First-principles data

[DFT (r2SCAN)] WMo₂N₃ [P3̄m1], +2% uniaxial strain along [0001]: volume = 10.1 Å³ per atom
[DFT (PBE)] SrFeNO₂ [P4/mmm]: volume = 11.5 Å³ per atom
[PET-OMat-S (machine-learned potential)] CoCu [P6̄m2]: volume = 11.3 Å³ per atom
[DFT (PBEsol)] Au2PdIn3Sn6 [Cm]: volume = 24.9 Å³ per atom
[PET-MAD-S 1.6 (machine-learned potential)] HfNb5N6 [P-6m2]: volume = 10.8 Å³ per atom
[SevenNet-l3i5 (machine-learned potential)] SiGeAs₂O [P2₁] (remark: doubtful: it relaxed to a cell whose proportions differ from the given one's by over 8%): volume = 21.1 Å³ per atom
[DFT (PBEsol)] KBiTi₂O₆ [Pmm2], at 7.5 GPa: volume = 11.6 Å³ per atom
[SevenNet-0+D3(BJ) (machine-learned potential)] SrInAs [P3m1]: volume = 29.0 Å³ per atom